Calculated properties

Calculations on the (0001) surface of Fe4CoNi2 [R-3m] with r²SCAN yield a γ_surf of 2.22 J/m2.